Computed values

Task: estimate the DFT-r2SCAN result for Ru substituting for Al at the coincidence interface of Al-terminated θ-CuAl2(001) with Ti(0001) (most stable site, one solute atom per 1.08 nm², matched at 3:15 surface cells, rotated by 15°, Ti strained by 0.1% and -3.6%) (remark: an idealized interface, with no sites tried inside the Ti; the partner has distorted; the host has moments that may be an artifact; the interface was relaxed in a higher electronic state).
Answer: solute-to-nearest-Ti distance for the Ru solute 2.43 Å, solute-to-nearest-Al distance for the Ru solute 2.50 Å, solute-to-nearest-Cu distance for the Ru solute 2.82 Å and V_Vor(Ru solute) 14.8 Å3